crystal, symmetry, case, functional, result
Hf3AlN, Cmcm, "substitutional indium on the aluminum site (InAl), 1 out of 6", PET-OMat-S (machine-learned potential), substitutional energy 0.65 eV
GaSBr, Pmn2_1, -, HSE06+D3, theoretical E_g 3.40 eV